Computed values

CdCu2SiS4 (space group Pmn21) by DFT (r2SCAN) => E_coh 3.80 eV per atom
cubic BP by r2SCAN+rVV10 => E_coh 5.42 eV per atom; vs expt.: cohesive energy = 229 kcal/mol (four-coordinate structure)
X2-Y2SiO5 by r2SCAN+rVV10 => E_coh 7.17 eV per atom
WEuO4 (space group I41/a) by DFT (r2SCAN) => E_coh 6.45 eV per atom
cubic perovskite MnKF3 by r2SCAN+rVV10 => E_coh 4.44 eV per atom
tetragonal KN3 by r2SCAN+rVV10 => E_coh 4.07 eV per atom
D022 Ni3V by r2SCAN+rVV10 => E_coh 5.14 eV per atom
B2 IrAl (space group Pm-3m) by r2SCAN+rVV10 => E_coh 6.69 eV per atom
Mn3Si (space group Fm-3m) by DFT (r2SCAN) => E_coh 3.79 eV per atom
spinel Fe2ZnO4 by DFT (r2SCAN) => E_coh 4.81 eV per atom
Al2Fe3Si4 (space group Cmcm), geometry optimized with r2SCAN by RPA => E_coh 4.42 eV per atom
PtTe (space group R-3m) by r2SCAN+rVV10 => E_coh 4.68 eV per atom
HgF2 (space group Fm-3m) by DFT (r2SCAN) => E_coh 2.35 eV per atom; vs expt.: cohesive energy = 2.25 eV per atom (heats of formation)
gadolinium orthoferrite (FeGdO3) by r2SCAN+rVV10 => E_coh 6.37 eV per atom
natrotantite (Ta4Na2O11) by r2SCAN+rVV10 => E_coh 6.97 eV per atom
kesterite-type ZnCu2GeSe4 by DFT (r2SCAN) => E_coh 3.35 eV per atom